Calculated properties

Calculations on the (100) surface of BaSrBiF2 in I4mm (4.1 Å film) with DFT (LDA) (remark: doubtful) yield a work function of 3.09 eV.
With DFT-PBEsol, we obtain for phosphorus at the silicon position (PSi) in a sheet of InSiTe₃ (substituted fraction x = 1/6) a work function of 4.37 eV.
Calculations on a (110) film of Mg₄ZnGa intermetallic (thickness: approx. 12 Å) with DFT-HSE06 yield a work function of 3.85 eV.
With DFT-PBEsol, we obtain for the (110) surface of TaAu5 in P4/mmm (6.2 Å film) a work function of 4.87 eV.
Calculations on a sheet of IrNiSe₄ (iridium nickel selenide) in C2/m (thickness of 3 layers) with HSEsol yield a work function of 5.73 eV.
Calculations on the (100) facet of ScAuAg intermetallic in P4/nmm (7.0-Å-thick slab) with DFT-HSE06 yield a work function of 3.70 eV.
Calculations on a (100) film of TaRu₂Ge (tantalum ruthenium germanide) (thickness t ≈ 8 Å (ordered-cell indices), Os substitution at the outermost Ru sites) with DFT-PBEsol yield a work function of 4.67 eV.
Calculations on the (10-10) facet of Nb₄V₂Mo₃ intermetallic in P-3m1 (15.5-Å-thick slab) with DFT-r2SCAN yield a work function of 3.89 eV.